Calculated properties

## O absorbed interstitially just under the (100) surface of Cu, O coverage 5.1 atoms/nm² (3 per cell), most weakly bound atom at its most stable site 2.15–4.3 Å below the surface, the rest staying adsorbed
r2SCAN+rVV10 on rescaled rev-vdW-DF2 geometries results
remark: the same calculation in rev-vdW-DF2 missed its lab check on pure metals
E − E(O on surface): 1.95 eV